Computed values

| crystal | case | theory | remark | result |
|---|---|---|---|---|
| the reaction MoCpN* → Mo(Cp)* + N* on Mo(111) | - | RPBE//rev-vdW-DF2 | this method puts whole depositions too far uphill | reaction energy at infinite separation of the adsorbed species -0.40 eV |
| amorphous SiO2 with 4.1 OH/nm² | reaction O-[C3H9Si]* + Mo(NtBu)2(NMe2)2 → O-Mo(NtBu)2(NMe2)* + [C3H9Si]NMe2 (Mo(NtBu)2(NMe2)2 = bis(tert-butylimido)bis(dimethylamido)molybdenum) at a full inhibitor layer of (dimethylamino)trimethylsilane (bound by SiMe3(NMe2) + H* → SiC3H9* + C2H7N; 2.8 per nm²), less one molecule per cell,, lateral cell area: 1.45 nm² | r2SCAN+rVV10 | not checked against measurements; one patch of a glass that a learned potential made; the slab has a lower form | energy of the adsorbed products relative to the separated reactants 0.82 eV; reaction energy between isolated reactants and isolated products 0.37 eV |
| the reaction HN(CH3)2* → N(CH3)2* + H* on Ir(111) | - | optB88-vdW//rev-vdW-DF2 | not checked against measurements | reaction energy at infinite separation of the adsorbed species 0.39 eV |
| bare Ru(0001) slab | reaction Ti(NMe2)4 → C8H23N4Ti* + H* (by C-H scission; Ti(NMe2)4 = tetrakis(dimethylamido)titanium), lateral cell area: 1.01 nm² | optB88-vdW//r2SCAN+rVV10 | not checked against measurements | energy of the adsorbed products relative to the separated reactants -3.42 eV |